K2PdTe2 in Immm | vdW-DF-cx (remark: doubtful: it includes the strain energy of another functional's geometry) | enthalpy of formation: -0.82 eV per atom
Mn3FeB2C2 in Pm | PBEsol | K_0: 329 GPa
AuAgSn2 in P21/m, (010) surface plane, 4.3 Å thin film | WC (remark: doubtful: the k-mesh, or the interpolation on it, may be too coarse) | electron work function: 4.36 eV
La3Pt2Ge4 in C2/m, point defect Lu_La (site 2 of 2), 16.7% Lu-doped | r2SCAN+SOC | D(E) averaged from about 0.4 eV below to about 0.4 eV above E_F: 0.454 states/eV per atom
Cu5Ge in Cmmm, neutral point defect Ge_Cu (site 1 of 3), cell size N_atoms = 36 | r2SCAN+rVV10 | D(E) averaged from about 0.4 eV below to about 0.4 eV above E_F: 0.276 states/eV per atom
TiTa4NbC6 in P3m1, neutral Ta vacancy (site 3 of 4), 48-atom cell | r2SCAN+rVV10 | D(E) averaged from about 0.4 eV below to about 0.4 eV above E_F: 0.287 states/eV per atom
CaV2O4 in Cmcm, point defect Ti_V, on 1 of 12 sublattice sites | PBEsol (remark: doubtful: the cells may be in different spin or electronic states, so their differences needn't come from the stated change) | substitution energy E_sub: -1.82 eV
Mo2SSe2Te in Cm, sheet, 3 layers | HISS | calculated E_g (direct): 1.415 eV
Tl2SnF2Br2Cl2 in C2/m | rev-vdW-DF2 | calculated band gap E_g: 2.21 eV
Ba2ZnO3 in C2/c, As substituting for O (site 1 of 4), 1 in 12 | r2SCAN | a-axis lattice constant: 6.035 Å | b lattice parameter: 11.32 Å | cell length c: 13.16 Å | ⟨d_NN⟩ (dopant site, 2-fold coordination): 2.377 Å | change in average atomic volume: 7.428 %
Mn4Ir2Co4NiPdGa4 in I-42m | PBEsol+DMFT | max. long-lived d moment (PM state): 3.590 Bohr magnetons | maximum instantaneous local moment of a d shell: 3.745 Bohr magnetons
Ti2TaNi in P4/mmm | SOGGA (remark: doubtful: it relaxed to a cell whose proportions differ from the given one's by over 8%) | enthalpy of formation: -0.18 eV per atom
InAlSe3 in Cc | PBEsol | enthalpy of formation: -0.64 eV per atom
Cd2Zn4S3Se3 in Pmm2, neutral point defect Va_Se (site 2 of 3), 24-atom supercell, elemental reference states | HSE06 (remark: doubtful: it includes the strain energy of another functional's geometry) | formation energy: 3.64 eV
ordered Hg0.75Zn0.25Se in I-42m, (100) surface plane, 6.0 Å thin film | PBEsol | surface energy σ: 0.50 J/m^2
PtPdTe4, slab cut parallel to the (110) plane, thickness: approx. 12 Å, indexing: ordered cell, substitution: Se for outermost Te | PBEsol | electron work function: 4.87 eV